Simulation summary

| formula | symmetry | system | method | surface energy per unit area [J/m^2] |
|---|---|---|---|---|
| Ti2In | P63/mmc | (11-20) surface, 4.7 Å film | DFT-r2SCAN | 1.58 |